First-principles data

At the r2SCAN+rVV10 level, rubidium ytterbium copper chloride (Rb2YbCuCl6) (Fm-3m, #225) shows a ΔH_f of -2.08 eV per atom.
At the DFT-r2SCAN level, ordered Mg2.5Zn0.5PdIn (P4/mbm, #127) shows a ΔH_f of -0.30 eV per atom.
At the r2SCAN+rVV10 level, thallium lanthanum bismuth sulfide (Tl3La2BiS6) (C2/m, #12) shows a ΔH_f of -1.32 eV per atom.
At the DFT-r2SCAN level, Sc14HfNb (Amm2) shows a ΔH_f of 0.07 eV per atom.
According to DFT-r2SCAN, La2CdB10O19 (C2) has a ΔH_f of -2.78 eV per atom.
According to r2SCAN+U+rVV10, potassium thallium iron chloride (KTlFe2Cl8) (C2/m, #12) has a ΔH_f of -1.27 eV per atom.
At the DFT-r2SCAN level, Ba3Mg3Al8 (Immm) shows a ΔH_f of -0.19 eV per atom.
At the DFT-r2SCAN level, the La-Mg-Pt-Al compound La2Mg3Pt2Al (Cm, #8) shows a ΔH_f of -0.81 eV per atom.
According to DFT-r2SCAN, TlCuHfSe3 (Cmcm) has a ΔH_f of -1.00 eV per atom.
At the r2SCAN+rVV10 level, cesium lanthanum plutonium telluride (Cs4La3PuTe8) (R-3m, #166) shows a ΔH_f of -1.69 eV per atom.
According to DFT-r2SCAN, PbCuScSeS2 (Cmcm) has a ΔH_f of -1.16 eV per atom.
According to DFT-r2SCAN, BaFeRuAs2 (I-4m2) has a ΔH_f of -0.69 eV per atom.